{"formula": "double perovskite Ba2ScSbO6", "case": "hole-type charge carriers", "xc": "HSE06 + SOC", "300 K Seebeck coefficient when doped to 1e+18 carriers per cubic centimeter [uV/K]": 734, "300 K Seebeck coefficient when doped to 1e+19 carriers per cubic centimeter [uV/K]": 536, "300 K Seebeck coefficient when doped to 1e+20 carriers per cubic centimeter [uV/K]": 339, "300 K Seebeck coefficient when doped to 1e+21 carriers per cubic centimeter [uV/K]": 154}